## Ba2Zr2N3F3 (No. 99)
PET-MAD-S 1.6 (machine-learned potential) results
lowest optical phonon at the zone centre (negative if imaginary): 61.16 cm⁻¹

## GaB4N3As2 (No. 160)
PET-MAD-S 1.6 (machine-learned potential) results
lowest optical phonon at the zone centre (negative if imaginary): 80.69 cm⁻¹

## RbBiF4 (No. 166), at the lattice parameters of KBiF4
LDA results
lowest optical phonon at the zone centre (negative if imaginary): 44.73 cm⁻¹

## LiSbO2 (No. 99), +1.6% axial strain in the [110] direction
rev-vdW-DF2 results
lowest optical phonon at the zone centre (negative if imaginary): 237.5 cm⁻¹

## LiAg2Cd (Fm-3m), on the lattice of ScAg2Cd
PBEsol results
lowest optical phonon at the zone centre (negative if imaginary): 70.93 cm⁻¹

## Li5TaO5 (No. 12)
LDA results
lowest optical phonon at the zone centre (negative if imaginary): 117.6 cm⁻¹

## InGaPAs (No. 156)
PBEsol results
lowest optical phonon at the zone centre (negative if imaginary): 52.08 cm⁻¹

## cubic perovskite BaZrO3, +2.4% axial strain in the [111] direction
PET-MAD-S 1.6 (machine-learned potential) results
lowest optical phonon at the zone centre (negative if imaginary): 81.32 cm⁻¹

## CdI2-type SnSe2, +2.4% biaxial strain parallel to (0001)
r²SCAN+rVV10 results
lowest optical phonon at the zone centre (negative if imaginary): 123.7 cm⁻¹

## SnBiBr (No. 156)
r²SCAN+rVV10 results
lowest optical phonon at the zone centre (negative if imaginary): 48.75 cm⁻¹

## MgZnO2 (No. 166), -1.5% biaxial strain parallel to (0001)
MACE-MPA-0 (machine-learned potential) results
lowest optical phonon at the zone centre (negative if imaginary): 155.5 cm⁻¹

## RhNiCuAl3 (No. 63)
SevenNet-0 (machine-learned potential) results
remark: doubtful: it relaxed to a cell whose proportions differ from the given one's by over 8%
lowest optical phonon at the zone centre (negative if imaginary): -65.43 cm⁻¹

## rutile IrO2
r²SCAN results
lowest optical phonon at the zone centre (negative if imaginary): 179.6 cm⁻¹

## WC-type MoN (No. 187)
SevenNet-l3i5 (machine-learned potential) results
lowest optical phonon at the zone centre (negative if imaginary): 311.5 cm⁻¹

## CsRbZrCl6 (No. 216)
LDA results
lowest optical phonon at the zone centre (negative if imaginary): 46.92 cm⁻¹

## AlB2N2P (No. 8)
PET-MAD-S 1.6+D3(BJ) (machine-learned potential) results
lowest optical phonon at the zone centre (negative if imaginary): 183.6 cm⁻¹

## Co5Pd2 (No. 12)
MACE-MPA-0 (machine-learned potential) results
lowest optical phonon at the zone centre (negative if imaginary): 93.25 cm⁻¹

## GeSi5 (No. 119), (001) biaxial strain, ε∥ = -2.25%, ε⊥ = 0
Tersoff (force field) results
lowest optical phonon at the zone centre (negative if imaginary): 167.7 cm⁻¹

## tetragonal BaTiO3, +1.6% axial strain in the [001] direction
PBE results
lowest optical phonon at the zone centre (negative if imaginary): -101.4 cm⁻¹
mean electronic relative permittivity: 5.718
long-wavelength refractive index (mean over directions): 2.391
birefringence (extraordinary less ordinary index): -0.236
measured: unstrained BaTiO3 (P4mm): electronic permittivity 5.76 (approximate, square of visible refractive index 2.4), refractive index 2.39 (single crystal, wavelength not explicitly stated); unstrained BaTiO3 (tetragonal, P4mm): size of the birefringence 0.073 (single crystal, 293 K, average of four crystals, optically negative)

## Si3Ge2Sn (P3m1), +3.6% biaxial strain in the (0001) plane
LDA results
lowest optical phonon at the zone centre (negative if imaginary): 57.51 cm⁻¹

## SrAl2HfO6 (P4/mmm)
r²SCAN+rVV10 results
lowest optical phonon at the zone centre (negative if imaginary): -211.9 cm⁻¹

## WGeSn (No. 12)
MACE-MPA-0 (machine-learned potential) results
lowest optical phonon at the zone centre (negative if imaginary): 83.80 cm⁻¹

## CdZnSeTe (No. 25), (100) biaxial strain, ε∥ = -2.4%, ε⊥ = 0
PBE results
lowest optical phonon at the zone centre (negative if imaginary): 40.23 cm⁻¹

## YCl3, sheet
r²SCAN results
lowest optical phonon at the zone centre (negative if imaginary): 57.73 cm⁻¹